Calculations on AgGe2PdY (space group I-4m2) with r2SCAN yield a mean density of states in a window of roughly ±0.2 eV centred on EF of 0.309 states/eV per atom. Calculations on BCuTi (space group Cmcm) with N12 yield a mean density of states in a window of roughly ±0.2 eV centred on EF of 0.369 states/eV per atom. Calculations on Cu2CdPbS2Te2 (space group Fmm2) (at 2 GPa) with MS-PBEl yield a mean density of states in a window of roughly ±0.2 eV centred on EF of 0.276 states/eV per atom. With r2SCAN, we obtain for IrMoRuW (space group Pmmm) a mean density of states in a window of roughly ±0.2 eV centred on EF of 0.730 states/eV per atom, an average electron speed at the Fermi level of 6.293 10⁵ m/s, a ħω_p (directional average) of 7.769 eV and a directionally averaged resistivity–mean free path product of 5.962 10⁻¹⁶ Ω m². Calculations on Zr2TiCu (space group P4/mmm) with LDA yield a mean density of states in a window of roughly ±0.2 eV centred on EF of 0.750 states/eV per atom, an average electron speed at the Fermi level of 3.172 10⁵ m/s, a GH of 46.51 GPa, a Hill-averaged Young's modulus of 124.2 GPa, a c11 of 191.0 GPa and a c12 of 71.96 GPa. Calculations on V4FeW3 (space group Im-3m) (+3.6% shear strain between [110] and [001]) with HSE06 yield a mean density of states in a window of roughly ±0.2 eV centred on EF of 0.368 states/eV per atom, a ΔE vs. the undeformed cell of 3.818 meV/atom and a shear stress of 3.090 GPa. Calculations on AlSiTa (space group Fdd2) with LDA yield a mean density of states in a window of roughly ±0.2 eV centred on EF of 0.308 states/eV per atom. With r2SCAN, we obtain for zinc silicon arsenide (space group R3m) (under biaxial strain of -1% in the (11-20) plane) a mean density of states in a window of roughly ±0.2 eV centred on EF of 0.096 states/eV per atom, a ΔE vs. the undeformed cell of 1.580 meV/atom and a ⟨σ∥⟩ (tension positive) of -1.218 GPa. With HSE12s, we obtain for Li2MgGa (space group Fm-3m) a mean density of states in a window of roughly ±0.2 eV centred on EF of 0.266 states/eV per atom, an average electron speed at the Fermi level of 10.92 10⁵ m/s, a GH of 24.22 GPa, a Hill-averaged Young's modulus of 58.67 GPa, a c11 of 45.04 GPa and a c12 of 28.24 GPa. With PBEsol, we obtain for AsAu5Mg (space group P4/mmm) (lattice fixed to that of MgPt5As) (remark: doubtful) a mean density of states in a window of roughly ±0.2 eV centred on EF of 0.255 states/eV per atom. With PBEsol, we obtain for CaNb2Pt2 (space group I4/mmm) a mean density of states in a window of roughly ±0.2 eV centred on EF of 1.021 states/eV per atom, a GH of 12.55 GPa, a Hill-averaged Young's modulus of 36.47 GPa, a c11 of 137.0 GPa, a c12 of 108.4 GPa and a c13 of 137.8 GPa. With WC, we obtain for hcp silver (under biaxial strain of -2% in the (11-20) plane) a mean density of states in a window of roughly ±0.2 eV centred on EF of 0.279 states/eV per atom and an average electron speed at the Fermi level of 13.44 10⁵ m/s. Calculations on IrNb3Ni2 (space group P4/mmm) with HSE06 yield a mean density of states in a window of roughly ±0.2 eV centred on EF of 0.654 states/eV per atom. With HSE03, we obtain for CuSnSr (space group P63/mmc) (lattice fixed to that of SrCuGe) a mean density of states in a window of roughly ±0.2 eV centred on EF of 0.431 states/eV per atom. Calculations on EuMn2P2 (space group P-3m1) with LDA+U yield a mean density of states in a window of roughly ±0.2 eV centred on EF of 0.742 states/eV per atom, a spin polarization around the Fermi energy of -1.87 % and a largest local magnetic moment (spin contribution) of 6.657 Bohr magnetons. Calculations on FeGaRhZr (space group F-43m) (under biaxial strain of +0.75% in the (001) plane) with r2SCAN yield a mean density of states in a window of roughly ±0.2 eV centred on EF of 0.100 states/eV per atom, a ΔE vs. the undeformed cell of 1.726 meV/atom and a ⟨σ∥⟩ (tension positive) of 2.518 GPa. With MS0, we obtain for ZnGe (space group P-1) (on the lattice of AlGe) a mean density of states in a window of roughly ±0.2 eV centred on EF of 0.486 states/eV per atom and an average electron speed at the Fermi level of 7.180 10⁵ m/s. Calculations on CdRhPdZn (space group F-43m) (on the lattice of MgRhPdZn) with LDA yield a mean density of states in a window of roughly ±0.2 eV centred on EF of 0.203 states/eV per atom and an average electron speed at the Fermi level of 8.429 10⁵ m/s. With r2SCAN, we obtain for Fe5Ni (space group P4/mmm) (-1.5% uniaxial strain along [001]) (remark: not the ground state) a mean density of states in a window of roughly ±0.2 eV centred on EF of 0.712 states/eV per atom, a spin polarization around the Fermi energy of -62.77 %, a largest local magnetic moment (spin contribution) of 2.881 Bohr magnetons, a ΔE vs. the undeformed cell of 1.483 meV/atom and a uniaxial tensile stress (negative in compression) of -2.413 GPa. Calculations on B2 LuZn with BLYP yield a mean density of states in a window of roughly ±0.2 eV centred on EF of 0.906 states/eV per atom and an average electron speed at the Fermi level of 3.774 10⁵ m/s. Calculations on Mo2Nb3Rh (space group P4/mmm) with HSEsol+SOC yield a mean density of states in a window of roughly ±0.2 eV centred on EF of 0.451 states/eV per atom. With WC, we obtain for Pt3Sn (space group P63/mmc) a mean density of states in a window of roughly ±0.2 eV centred on EF of 0.572 states/eV per atom. Calculations on BaHfBi2 (space group R-3m) (-2% biaxial strain in the (0001) plane) with r2SCAN+SOC yield a mean density of states in a window of roughly ±0.2 eV centred on EF of 0.229 states/eV per atom, an average electron speed at the Fermi level of 5.773 10⁵ m/s, a ΔE vs. the undeformed cell of 6.412 meV/atom and a ⟨σ∥⟩ (tension positive) of -1.499 GPa. Calculations on HfMnPt2 (space group I4/mmm) with r2SCAN yield a mean density of states in a window of roughly ±0.2 eV centred on EF of 0.471 states/eV per atom, an average electron speed at the Fermi level of 4.994 10⁵ m/s, a spin polarization around the Fermi energy of -31.79 % and a largest local magnetic moment (spin contribution) of 4.074 Bohr magnetons. With PBEsol, we obtain for CrNb4 (space group R-3m) a mean density of states in a window of roughly ±0.2 eV centred on EF of 1.164 states/eV per atom, a GH of 26.32 GPa, a Hill-averaged Young's modulus of 75.52 GPa, a c11 of 226.7 GPa, a c12 of 179.1 GPa and a c13 of 179.2 GPa. Calculations on CuHfIr (space group Cmcm) (under biaxial strain of +1.6% in the (010) plane, other dimensions fixed) with PBEsol yield a mean density of states in a window of roughly ±0.2 eV centred on EF of 0.594 states/eV per atom, a ΔE vs. the undeformed cell of 11.09 meV/atom and a ⟨σ∥⟩ (tension positive) of 6.748 GPa. With PBEsol, we obtain for GaMoNbSc (space group P4mm) (under biaxial strain of -0.5% in the (110) plane) a mean density of states in a window of roughly ±0.2 eV centred on EF of 0.690 states/eV per atom, an average electron speed at the Fermi level of 3.104 10⁵ m/s, a ΔE vs. the undeformed cell of 0.597 meV/atom and a ⟨σ∥⟩ (tension positive) of -1.086 GPa. Calculations on AgAl2Hf2Ni3 (space group P-4m2) with r2SCAN+rVV10 yield a mean density of states in a window of roughly ±0.2 eV centred on EF of 0.597 states/eV per atom. Calculations on Al5Ga (space group Cmmm) (lattice fixed to that of Al5Si) with vdW-DF-C09 yield a mean density of states in a window of roughly ±0.2 eV centred on EF of 0.375 states/eV per atom. Calculations on face-centered cubic zinc with r2SCAN+D3(BJ) yield a mean density of states in a window of roughly ±0.2 eV centred on EF of 0.297 states/eV per atom, a ħω_p (directional average) of 11.59 eV and a directionally averaged resistivity–mean free path product of 5.982 10⁻¹⁶ Ω m². Experiment gives Zn (P63/mmc) a plasma energy of 10 eV. Calculations on SnAgIn (space group P4/nmm) with HSE06 yield a mean density of states in a window of roughly ±0.2 eV centred on EF of 0.339 states/eV per atom. Calculations on MgNiP (space group P-6m2) with PBEsol yield a mean density of states in a window of roughly ±0.2 eV centred on EF of 0.401 states/eV per atom, an average electron speed at the Fermi level of 7.029 10⁵ m/s, a GH of 47.27 GPa, a Hill-averaged Young's modulus of 123.5 GPa, a c11 of 257.3 GPa and a c12 of 124.0 GPa.